Computed values

* CCCCHCHCH ring adsorbed on Ru(101̄5): RPBE//rev-vdW-DF2 (remark: the same calculation in rev-vdW-DF2 missed its lab check) energy of formation from CH₄(g) and H₂(g) 7.96 eV